Computed values

According to rVV10, Se at the Cl position (Se_{Cl}) in ClOV in Pmmn, orthorhombic (biaxial ε∥ = +1.5% on (001), 25% Se) (remark: doubtful: the result may have an error that comes from the set-up or the analysis) has a largest spin moment on one atom of 1.322 μB. According to LDA, a 2D slab of Br₃Cl₃CrTi has a largest spin moment on one atom of 3.393 μB. According to PBE, a (112̄0)-oriented surface of GdKOSe in R3m, rhombohedral (5.8-Å-thick slab) has a largest spin moment on one atom of 6.773 μB. At the SCAN level, a neutral Sb vacancy (VSb) (site 1 of 2) in Al₇As₂P₃Sb₂ in R3m, rhombohedral (56 atoms per supercell) shows a largest spin moment on one atom of 0.073 μB.